The (010) surface of AlB2P3 (Cc) was studied in DFT (r2SCAN), where its surface energy equals 1.44 J m-2.
Be$_6$BN$_4$(10$\bar{1}$0) (P3m1) was studied in DFT (r2SCAN), where its surface energy equals 1.48 J m-2.